Computed values

## AlGeO₃ in P3̄1m
HSE06 hybrid DFT results
computed band gap: 5.08 eV

## BaY2Ag3 in P4/mmm, (110) surface, 5.2 Å film
r2SCAN meta-GGA results
computed band gap: 0.00 eV

## SrPd2Sb2, (100) film, about 14 Å thick, with Pt for the outermost Pd
HSE06 hybrid DFT results
density of states within about 0.2 eV of the Fermi level: 0.382 states/eV per atom

## Ti₅PtZn₂ in I4/mmm, (100) surface, 5.7 Å slab
MACE-MPA-0 (machine-learned potential) results
surface energy: 1.61 J/m2